First-principles data

We ran r²SCAN+rVV10 on Na4CdP2 in R-3m and found that its phonon cut-off frequency ν_max is 389 cm^-1, its ω_LO,max at Γ is 389 cm^-1, its mean phonon frequency is 161 cm^-1, its Debye temperature from the mean phonon frequency is 308 K, its maximum phonon gap width Δω_max is 64 cm^-1 and its zero-point energy (ZPE) is 29.9 meV atom⁻¹.
When tetragonal BaNi2Sn2O7 in I4/mmm, tetragonal is calculated with r²SCAN+U, the phonon cut-off frequency ν_max is 774 cm^-1, the ω_LO,max at Γ is 770 cm^-1, the mean phonon frequency is 323 cm^-1, the Debye temperature from the mean phonon frequency is 619 K, the maximum phonon gap width Δω_max is 17 cm^-1 and the zero-point energy (ZPE) is 60.0 meV atom⁻¹.
We ran r²SCAN+U on trigonal BiCrTeO6 in P-31c, trigonal and found that its phonon cut-off frequency ν_max is 713 cm^-1, its mean phonon frequency is 373 cm^-1, its Debye temperature from the mean phonon frequency is 715 K, its maximum phonon gap width Δω_max is 53 cm^-1, its zero-point energy (ZPE) is 69.3 meV atom⁻¹ and its specific heat capacity at constant volume c_V (T = 298 K) is 0.346 kJ/(kg K).
When trigonal Ba2(CN2)F2 in P-3m1, trigonal is calculated with r²SCAN, the phonon cut-off frequency ν_max is 2149 cm^-1 and the ω_LO,max at Γ is 2149 cm^-1.
When trigonal ScAlIrO6 in P-31c, trigonal is calculated with r²SCAN, the phonon cut-off frequency ν_max is 758 cm^-1, the mean phonon frequency is 413 cm^-1, the Debye temperature from the mean phonon frequency is 793 K, the maximum phonon gap width Δω_max is 26 cm^-1, the zero-point energy (ZPE) is 76.8 meV atom⁻¹ and the specific heat capacity at constant volume c_V (T = 298 K) is 0.444 kJ/(kg K).
We ran r²SCAN on cubic Laves phase HfCr2 and found that its phonon cut-off frequency ν_max is 332 cm^-1, its mean phonon frequency is 181 cm^-1, its Debye temperature from the mean phonon frequency is 347 K, its maximum phonon gap width Δω_max is 9 cm^-1, its zero-point energy (ZPE) is 33.6 meV atom⁻¹ and its specific heat capacity at constant volume c_V (T = 298 K) is 0.247 kJ/(kg K).
When monoclinic SrSn2Cl6·5H2O in C2/c, monoclinic is calculated with r²SCAN+rVV10, the phonon cut-off frequency ν_max is 3693 cm^-1, the ω_LO,max at Γ is 3693 cm^-1, the mean phonon frequency is 807 cm^-1, the Debye temperature from the mean phonon frequency is 1548 K, the maximum phonon gap width Δω_max is 1904 cm^-1 and the zero-point energy (ZPE) is 150.1 meV atom⁻¹.
When Ni2PdTiO6 in R3 is calculated with r²SCAN+U, the phonon cut-off frequency ν_max is 724 cm^-1, the ω_LO,max at Γ is 709 cm^-1, the mean phonon frequency is 369 cm^-1, the Debye temperature from the mean phonon frequency is 708 K, the maximum phonon gap width Δω_max is 35 cm^-1 and the zero-point energy (ZPE) is 68.7 meV atom⁻¹.
We ran r²SCAN+U on double perovskite NiMnIn2O6 and found that its phonon cut-off frequency ν_max is 672 cm^-1, its ω_LO,max at Γ is 670 cm^-1, its mean phonon frequency is 355 cm^-1, its Debye temperature from the mean phonon frequency is 680 K, its maximum phonon gap width Δω_max is 0 cm^-1 and its zero-point energy (ZPE) is 66.0 meV atom⁻¹.
When cubic La3Cu3Sb4 in I-43d, cubic is calculated with r²SCAN, the phonon cut-off frequency ν_max is 171 cm^-1, the ω_LO,max at Γ is 170 cm^-1, the mean phonon frequency is 117 cm^-1, the Debye temperature from the mean phonon frequency is 225 K, the maximum phonon gap width Δω_max is 0 cm^-1 and the zero-point energy (ZPE) is 21.8 meV atom⁻¹.
We ran r²SCAN on triclinic ZnAl2SeS3 in P1, triclinic and found that its phonon cut-off frequency ν_max is 495 cm^-1, its ω_LO,max at Γ is 495 cm^-1, its mean phonon frequency is 249 cm^-1, its Debye temperature from the mean phonon frequency is 479 K, its maximum phonon gap width Δω_max is 46 cm^-1 and its zero-point energy (ZPE) is 46.4 meV atom⁻¹.
When beta-YAl3 in R-3m is calculated with r²SCAN, the phonon cut-off frequency ν_max is 329 cm^-1, the mean phonon frequency is 219 cm^-1, the Debye temperature from the mean phonon frequency is 420 K, the maximum phonon gap width Δω_max is 10 cm^-1, the zero-point energy (ZPE) is 40.7 meV atom⁻¹ and the specific heat capacity at constant volume c_V (T = 298 K) is 0.532 kJ/(kg K).
When trigonal GaAlVF6 in P312, trigonal is calculated with r²SCAN+U, the phonon cut-off frequency ν_max is 643 cm^-1, the ω_LO,max at Γ is 643 cm^-1, the mean phonon frequency is 293 cm^-1, the Debye temperature from the mean phonon frequency is 561 K, the maximum phonon gap width Δω_max is 58 cm^-1 and the zero-point energy (ZPE) is 54.4 meV atom⁻¹.
We ran r²SCAN on arsenopyrite-type RuSbTe and found that its phonon cut-off frequency ν_max is 274 cm^-1, its ω_LO,max at Γ is 274 cm^-1, its mean phonon frequency is 166 cm^-1, its Debye temperature from the mean phonon frequency is 318 K, its maximum phonon gap width Δω_max is 0 cm^-1 and its zero-point energy (ZPE) is 30.8 meV atom⁻¹.
We ran r²SCAN+U on triclinic Sr6MnIn(BO3)6 in P-1, triclinic and found that its phonon cut-off frequency ν_max is 1361 cm^-1, its ω_LO,max at Γ is 1358 cm^-1, its mean phonon frequency is 472 cm^-1, its Debye temperature from the mean phonon frequency is 906 K, its maximum phonon gap width Δω_max is 209 cm^-1 and its zero-point energy (ZPE) is 87.8 meV atom⁻¹.
When monoclinic CoSnS in P21/c, monoclinic is calculated with r²SCAN, the phonon cut-off frequency ν_max is 412 cm^-1, the mean phonon frequency is 227 cm^-1, the Debye temperature from the mean phonon frequency is 435 K, the maximum phonon gap width Δω_max is 26 cm^-1, the zero-point energy (ZPE) is 42.2 meV atom⁻¹ and the specific heat capacity at constant volume c_V (T = 298 K) is 0.319 kJ/(kg K).
We ran r²SCAN on tetragonal Pr2Mn2O3Se2 in I4/mmm, tetragonal and found that its phonon cut-off frequency ν_max is 545 cm^-1, its ω_LO,max at Γ is 530 cm^-1, its mean phonon frequency is 219 cm^-1, its Debye temperature from the mean phonon frequency is 420 K, its maximum phonon gap width Δω_max is 0 cm^-1 and its zero-point energy (ZPE) is 40.7 meV atom⁻¹.
When Ca(NH2)2 in P21/c is calculated with r²SCAN, the phonon cut-off frequency ν_max is 3489 cm^-1, the mean phonon frequency is 1037 cm^-1, the Debye temperature from the mean phonon frequency is 1990 K, the maximum phonon gap width Δω_max is 1823 cm^-1, the zero-point energy (ZPE) is 192.9 meV atom⁻¹ and the specific heat capacity at constant volume c_V (T = 298 K) is 1.38 kJ/(kg K).
We ran r²SCAN on orthorhombic Ag2ScAsSe4 in Imma, orthorhombic (remark: has imaginary modes; may be too low, without LO-TO splitting) and found that its phonon cut-off frequency ν_max is 256 cm^-1.
We ran r²SCAN on Na2UO2Se2 in C2/m and found that its phonon cut-off frequency ν_max is 834 cm^-1, its ω_LO,max at Γ is 820 cm^-1, its mean phonon frequency is 203 cm^-1, its Debye temperature from the mean phonon frequency is 389 K, its maximum phonon gap width Δω_max is 400 cm^-1 and its zero-point energy (ZPE) is 37.7 meV atom⁻¹.
We ran r²SCAN+rVV10 on orthorhombic GePS in Pnna, orthorhombic and found that its phonon cut-off frequency ν_max is 434 cm^-1, its mean phonon frequency is 247 cm^-1, its Debye temperature from the mean phonon frequency is 474 K, its maximum phonon gap width Δω_max is 56 cm^-1, its zero-point energy (ZPE) is 45.9 meV atom⁻¹ and its specific heat capacity at constant volume c_V (T = 298 K) is 0.480 kJ/(kg K).
We ran r²SCAN+U on BaYCo2O5 in P1 and found that its phonon cut-off frequency ν_max is 701 cm^-1, its ω_LO,max at Γ is 697 cm^-1, its mean phonon frequency is 288 cm^-1, its Debye temperature from the mean phonon frequency is 553 K, its maximum phonon gap width Δω_max is 18 cm^-1 and its zero-point energy (ZPE) is 53.6 meV atom⁻¹.
We ran r²SCAN+rVV10 on tetragonal SrLa2Te4 in I-42d, tetragonal and found that its phonon cut-off frequency ν_max is 166 cm^-1, its ω_LO,max at Γ is 166 cm^-1, its mean phonon frequency is 97 cm^-1, its Debye temperature from the mean phonon frequency is 186 K, its maximum phonon gap width Δω_max is 0 cm^-1 and its zero-point energy (ZPE) is 18.1 meV atom⁻¹.
We ran r²SCAN on orthorhombic BiGa2RuO8 in Cmmm, orthorhombic and found that its phonon cut-off frequency ν_max is 770 cm^-1, its mean phonon frequency is 374 cm^-1, its Debye temperature from the mean phonon frequency is 717 K, its maximum phonon gap width Δω_max is 0 cm^-1, its zero-point energy (ZPE) is 69.5 meV atom⁻¹ and its specific heat capacity at constant volume c_V (T = 298 K) is 0.389 kJ/(kg K).
When orthorhombic ReO2Cl3 in Pnnm, orthorhombic is calculated with r²SCAN+rVV10, the phonon cut-off frequency ν_max is 1038 cm^-1, the ω_LO,max at Γ is 1038 cm^-1, the mean phonon frequency is 288 cm^-1, the Debye temperature from the mean phonon frequency is 552 K, the maximum phonon gap width Δω_max is 582 cm^-1 and the zero-point energy (ZPE) is 53.5 meV atom⁻¹.
When rhombohedral Zr5Ga2C3 in R-3m, rhombohedral is calculated with r²SCAN, the phonon cut-off frequency ν_max is 626 cm^-1, the mean phonon frequency is 286 cm^-1, the Debye temperature from the mean phonon frequency is 548 K, the maximum phonon gap width Δω_max is 185 cm^-1, the zero-point energy (ZPE) is 53.2 meV atom⁻¹ and the specific heat capacity at constant volume c_V (T = 298 K) is 0.327 kJ/(kg K).
We ran r²SCAN on rhombohedral GaCrV3Se8 in R3m, rhombohedral (remark: may be too low, without LO-TO splitting) and found that its phonon cut-off frequency ν_max is 334 cm^-1.
We ran r²SCAN on trigonal Ca5Ta4O15 in P-3c1, trigonal and found that its phonon cut-off frequency ν_max is 881 cm^-1, its mean phonon frequency is 345 cm^-1, its Debye temperature from the mean phonon frequency is 662 K, its maximum phonon gap width Δω_max is 24 cm^-1, its zero-point energy (ZPE) is 64.2 meV atom⁻¹ and its specific heat capacity at constant volume c_V (T = 298 K) is 0.400 kJ/(kg K).
We ran r²SCAN on rhombohedral InHf3F15 in R-3c, rhombohedral and found that its phonon cut-off frequency ν_max is 648 cm^-1, its mean phonon frequency is 293 cm^-1, its Debye temperature from the mean phonon frequency is 562 K, its maximum phonon gap width Δω_max is 29 cm^-1, its zero-point energy (ZPE) is 54.5 meV atom⁻¹ and its specific heat capacity at constant volume c_V (T = 298 K) is 0.420 kJ/(kg K).
We ran r²SCAN on tetragonal LaIr2As2 in P4/nmm, tetragonal and found that its phonon cut-off frequency ν_max is 279 cm^-1, its mean phonon frequency is 144 cm^-1, its Debye temperature from the mean phonon frequency is 277 K, its maximum phonon gap width Δω_max is 0 cm^-1, its zero-point energy (ZPE) is 26.9 meV atom⁻¹ and its specific heat capacity at constant volume c_V (T = 298 K) is 0.177 kJ/(kg K).
We ran r²SCAN on monoclinic In2Si2O7 in C2/m, monoclinic and found that its phonon cut-off frequency ν_max is 1214 cm^-1, its ω_LO,max at Γ is 1214 cm^-1, its mean phonon frequency is 458 cm^-1, its Debye temperature from the mean phonon frequency is 878 K, its maximum phonon gap width Δω_max is 146 cm^-1 and its zero-point energy (ZPE) is 85.2 meV atom⁻¹.
We ran r²SCAN on Ba2PdF6 in Cmce and found that its phonon cut-off frequency ν_max is 563 cm^-1, its ω_LO,max at Γ is 563 cm^-1, its mean phonon frequency is 212 cm^-1, its Debye temperature from the mean phonon frequency is 407 K, its maximum phonon gap width Δω_max is 101 cm^-1 and its zero-point energy (ZPE) is 39.5 meV atom⁻¹.